Simulation summary

C occupying an interfacial Si site in the coherent C54 TiSi2(001)/O-terminated α-quartz SiO2(0001) heterostructure, one solute atom per 0.59 nm², matched at 1:1 surface cells, rotated by 0.1°, SiO2 strained by -2.9% and -3.4%, with a the shortest axis and c the longest
functional: RPBE
remark: not checked against measurements; an idealized interface, with no sites tried inside the SiO2; the solute relaxes over 1 Å off that site
segregation energy from its most stable form, off the lattice sites beside an empty Si site, in bulk TiSi2 (negative if bound) (most stable site): -3.02 eV

C54 TiSi2 with C substituted on Si sites at the (101) twin boundary, one solute atom per 0.80 nm², with a the shortest axis and c the longest
functional: r2SCAN
remark: not checked against measurements; the solute relaxes over 1 Å off that site
segregation energy from its most stable form, off the lattice sites beside an empty Si site, in bulk TiSi2 (negative if bound) (most stable site): -1.58 eV